crystal, case, functional, remark, ¹⁷O quadrupole coupling C_Q (eQV_zz/h) [MHz]
amorphous InGaZnO4 of low density (5.24 g/cm³), "O atom (bonded to 1 In, 1 Ga and 1 Zn; 2.92 Å from the defect) at interstitial H (charge +1; as a hydroxyl; nearest metals In at 2.6 Å, In at 2.7 Å, Ga at 3.0 Å, Ga at 3.1 Å and Zn at 3.1 Å)", LAK on r2SCAN geometries, such values missed their lab check; a learned potential made the glass, 6.07